MS2 gives Al1 In2 N2 P1 (Cm, monoclinic) (remark: doubtful: it includes the strain energy of another functional's geometry) an E_form of -0.28 eV/atom. PET-OMat-S (machine-learned potential) predicts that Cu2GaAl2 (P3m1) has an E_form of -0.13 eV/atom.